Simulation summary

At the r2SCAN on r2SCAN+rVV10 geometries level, a surface Hf atom (bonded to 6 O, and to 2 F of the adsorbate; 0.8 Å below the adsorbate-free surface's top heavy atom) beside the adsorbed product of the step WF5* → WF4* + F* (earlier: WF6 dissociates at its bond to F) on clean monoclinic HfO2(-111) slab (at a coverage of 0.76/nm²) (remark: the product may have lower forms) shows a Bader charge of Hf (ground state) of 2.72 e and a Bader charge of Hf (with the core hole, counting its charge) of 2.87 e. At the DFT-r2SCAN level, P_Si-V_Si in hafnon (HfSiO4) (charge state -3) shows a Bader charge of Hf (one atom 4.5 Å from the defect's centre) of 2.71 e and a Bader charge of O (one atom 4.7 Å from the defect's centre) of -1.49 e.